| compound | symmetry | method | cell volume per atom [Å³ per atom] |
|---|---|---|---|
| Sc$_{2}$O$_{2}$Se | No. 164 | r2SCAN | 14.3 |